Simulation summary

One Ar atom in amorphous HfAl₂O₅ network (at rest in the lowest-energy site of one cell, centered 2.27 Å from the nearest atom of the pristine glass, shortest contact Ar–O 2.67 Å) was studied in r2SCAN+rVV10 (remark: a learned potential made the glass), where its highest harmonic vibrational wavenumber of the guest in the rigid glass equals 210 1/cm, its rigid-host harmonic frequency ω of guest mode 2 (in descending order of frequency) equals 190 1/cm and its 3rd highest harmonic vibrational wavenumber of the guest in the rigid glass equals 100 1/cm.
The reaction Si-Si + HCl → Si-Cl + H-Si of one molecule with one Si-Si bond in non-crystalline SiOₓ of composition x = 1.5 (Si₄₄O₆₆ cell) (selected typical bond: 2.31 Å, target Si coordination: 1 O and 3 Si, leaving Si coordination: 3 O and 1 Si, angles to the bond at the leaving atom: 105°, 111°, 116°) was studied in PBE0-D3(BJ) on r2SCAN+rVV10 geometries (remark: the same calculation in r2SCAN+rVV10 missed its lab check on reaction energies; the glass is a bond-switching model), where its energy change on reaction, starting from the free gas and the gas-free glass (negative when favoured) equals 0.29 eV.
Within RPBE//rev-vdW-DF2, SiH3N(CH3)2 adsorbed on Si-terminated TaSi2(10-12) precovered with 6.5 I per nm² (1.53 nm² cell) (remark: the same calculation in rev-vdW-DF2 missed its lab check on clean surfaces; the surface itself rearranges; an adsorbed state may be short-lived; it may split as it lands; the search may have missed a lower arrangement of the layer; it binds differently on the clean surface) is found to have a shift in adsorption energy vs. the clean surface (positive if weaker) of 0.71 eV.
An H atom (neighbours Zn at 1.71 Å (which has 3 O), In at 1.98 Å (4 O); nearest O at 2.72 and 2.80 Å) at an O vacancy holding one H (charge 0; as H on metal; the missing O was bonded to 1 In, 1 Ga and 1 Zn; nearest metals Zn at 1.7 Å, Ga at 2.0 Å, In at 2.6 Å, Ga at 3.1 Å and Ga at 3.3 Å) in amorphous phase of In-Ga-Zn-O with 1:2:1 cation stoichiometry was studied in LAK on r2SCAN geometries (remark: not checked against measurements; a learned potential made the glass; it may ionize in a larger cell; this form is never the stable one in HSE06), where its ¹H isotropic hyperfine coupling constant equals 90 MHz, its ¹H hyperfine interaction along the principal axis of weakest coupling equals 82.0 MHz, its principal ¹H hyperfine coupling constant of intermediate magnitude equals 82.0 MHz and its principal value of A(¹H) with the largest magnitude equals 105 MHz.
Within r2SCAN+rVV10, the band of the rock of CH3 bonded to C (mixed with the C-C stretch of CH3 bonded to C; the highest in wavenumber of 3 such; one mode per cell) at the reacting site before the step O-SiH2(NHtBu)* + H2O → O-SiH2(OH)* + tBuNH2 (earlier: SiH2(NHtBu)2 binds at O-H and loses NHtBu as tBuNH2) on InGaZnO₄ (amorphous, surface OH: 6.9 nm⁻²) (simulation cell of 1.2 nm²) (remark: such values missed their lab check in r2SCAN+rVV10; one small patch, and a learned potential made the glass) is found to have a harmonic vibrational frequency of 1219 1/cm.
The point defect Mg_B in h-BN (μ_tot(q = +1) = 2 μB, μ_tot(q = 0) = 1 μB) was studied in HSE06 (remark: it has rearranged away from the named sites; such energies were too low in their lab check), where its Eem^vert (e⁻ capture, initial q = +1) equals 3.98 eV, its vertical defect-to-conduction-band transition energy, initial charge 0 equals 5.12 eV, its vertical emission energy for recombination of a valence band hole with the defect in charge state 0 equals 0.42 eV and its vertical photoionisation energy for hole release from charge state +1 equals 1.56 eV.
Fe on Ga's site in zinc-blende GaAs [F-43m] (in its lowest form at each charge) was studied in r²SCAN, where its V_rel (q = -1, EF = VBM) equals -1.2 Å³, its relaxation volume in charge state -1 with the Fermi level at the conduction band minimum equals -18.9 Å³, its rate of change of the formation energy with equibiaxial tensile strain in (001), charge -1, Fermi level at the top of the valence band equals 6 meV/% and its strain coefficient of the formation energy for uniaxial stress along [110], tension positive, charge state q = -1, EF = VBM equals 3 meV/%.
Within r²SCAN, the point defect P_O in paratellurite (TeO₂) (remark: this charge state isn't settled) is found to have a Q_Bader(P), q = +3 of 2.97 e and a Q_Bader(P), q = +1 of 2.95 e.
Al on Zn's site next to Cu on Zn's site in wurtzite ZnO [P63mc] (charge +1, spin 1/2, about Cs symmetry, nucleus: O with 4 Zn at 1.97 to 1.98 Å, 4.98 Å from the atom with the most spin) was studied in HSE06, where its ¹⁷O isotropic hyperfine coupling constant equals -1.16 MHz, its anisotropic ¹⁷O hyperfine coupling constant b (A∥ = a + 2b) equals -0.57 MHz, its ¹⁷O quadrupole coupling constant equals -0.31 MHz, its quadrupole asymmetry parameter equals 0.05, its net spin within the atom's Voronoi cell equals 0.003 electrons and its p-projected spin magnetization within the atom's PAW sphere equals 0.002 electrons.
the V vacancy on Si-terminated C40 VSi2(10-12) (ideal cut, lowest-energy termination) was studied in PBEsol (remark: the same calculation in r2SCAN missed its lab check on pure metals' adatoms; its lowest form is Si vacancy plus Si on V's site; a lower path may exist; uses lower magnetic states in which it wasn't relaxed; this ideal face wouldn't be stable in equilibrium), where its transition state energy ETS across [010] with the unreconstructed defect as the energy zero equals 3.41 eV.
Within PBE0-D3(BJ)//ωB97X-D3(BJ), the gas-phase addition Mo((CH3)3CN)2Cl2 + Si2H6 → Mo(SiH3NC(CH3)3)((CH3)3CN)(SiH3)Cl2 (remark: not checked against measurements) is found to have a Δ‡H at 298 K (singlet PES, referenced to separated reactants) of 92.0 kJ/mol.
Within HSE06 on r2SCAN geometries, a Zn atom (bonded to 5 O; to 4 O without the defect; 2.70 Å from the defect) at interstitial H (charge -1; as a hydroxyl; nearest metals Zn at 2.4 Å, In at 2.5 Å, Zn at 2.7 Å, In at 2.8 Å and In at 3.0 Å) in amorphous In-Ga-Zn oxide (In:Ga:Zn = 4:1:1) (remark: such values missed their lab check; a learned potential made the glass; it may ionize in a larger cell; metals trap two of the electrons, and in HSE06 such forms are almost never as stable as charge +1) is found to have an electric quadrupole interaction constant C_Q(⁶⁷Zn) of 8.5 MHz.